Computed values

1. Hf2IrAgSn2 in R3m, vanadium-on-Hf substitution (4-fold site), 1 in 8: r2SCAN meta-GGA (remark: doubtful) total spin magnetic moment of the cell 1 μB, largest local spin magnetic moment μ_spin 1.877 μB
2. Cd2AsCl in P3m1, (11-20) surface, 4.4 Å film: DFT (PBEsol) EA 3.8 eV
3. Mg3Ni18Pt2B6 in Immm, close pair: DFT (PBEsol) (remark: doubtful) mean density of states in a window of roughly ±0.4 eV centred on EF 0.721 states/eV per atom
4. delafossite AgAlO2(11-20) surface in R-3m, 4.3 Å film: HSE06@PBE EA 3.4 eV